Within r²SCAN, CuAl2S4 (space group Fd-3m) is found to have a bulk modulus of 94 GPa.
rhombohedral Ba$_{2}$NiSbO$_{6}$ (space group R$\bar{3}$m) was studied in r²SCAN, where its bulk modulus equals 110 GPa.
Within r²SCAN, hexagonal MnPdGa (space group P6$_{3}$/mmc) is found to have a bulk modulus of 131 GPa.
Na3Li3Cu4CoF21 (space group P1) was studied in r2SCAN+U, where its bulk modulus equals 57 GPa.
Within r2SCAN+U, Fe3CrO6 (space group Ia-3) is found to have a bulk modulus of 207 GPa.
rhombohedral MgW$_{3}$N$_{6}$ (space group R3m) was studied in r²SCAN, where its bulk modulus equals 326 GPa.
trigonal ScZr$_{8}$Co$_{9}$Ni$_{3}$Sn$_{9}$ (space group P31m) was studied in GGA-PBEsol, where its bulk modulus equals 147 GPa.
Within r²SCAN, La9Cr2Ti4N18 (space group C2/m) is found to have a bulk modulus of 148 GPa.
monoclinic Sr$_{2}$CdO$_{2}$I$_{2}$ (space group P2$_{1}$/c) was studied in r2SCAN+rVV10, where its bulk modulus equals 48 GPa.
Within r2SCAN+U, tetragonal Mg$_{2}$VO$_{4}$ (space group I4$_{1}$/amd) is found to have a bulk modulus of 169 GPa.
Within r²SCAN, tetragonal RhIn$_{3}$ (space group P4$_{2}$/mnm) is found to have a bulk modulus of 88 GPa.
Within r²SCAN, MgMn3Al2Ge2 (space group P-4m2) is found to have a bulk modulus of 71 GPa.
tetragonal Ti$_{2}$Co$_{3}$CuGa$_{2}$ (space group P4$_{2}$/mcm) was studied in r²SCAN, where its bulk modulus equals 161 GPa.
Within LAK, tetragonal Zn$_{3}$Si$_{7}$P$_{6}$ (space group P$\bar{4}$2m) is found to have a bulk modulus of 92 GPa.
MnTaN (space group P4/nmm) was studied in r²SCAN, where its bulk modulus equals 203 GPa.
Within r²SCAN, tetragonal MnFe$_{3}$Al$_{8}$ (space group P4/mmm) is found to have a bulk modulus of 148 GPa.
tetragonal Fe$_{2}$IrBe (space group P4/nmm) was studied in r²SCAN, where its bulk modulus equals 192 GPa.
Within r²SCAN, BaAu2O2 (space group I41/amd) is found to have a bulk modulus of 70 GPa.
Within r2SCAN+rVV10, monoclinic Fr$_{3}$KPt$_{2}$BiSb$_{3}$ (space group P2$_{1}$/m) is found to have a bulk modulus of 18 GPa.
Within r²SCAN, tetragonal B$_{2}$AsP (space group I$\bar{4}$2d) is found to have a bulk modulus of 155 GPa.
Within r2SCAN+rVV10, triclinic tin(II) chloride phosphate (space group P$\bar{1}$) is found to have a bulk modulus of 20 GPa.
monoclinic Fe$_{2}$MoO$_{6}$ (space group C2) was studied in r2SCAN+U, where its bulk modulus equals 33 GPa.
rhombohedral MgBe$_{12}$C$_{5}$N$_{2}$ (space group R$\bar{3}$m) was studied in r²SCAN, where its bulk modulus equals 202 GPa.
Within r²SCAN, tetragonal Lu$_{2}$MgZrN$_{4}$ (space group I4/mmm) is found to have a bulk modulus of 191 GPa.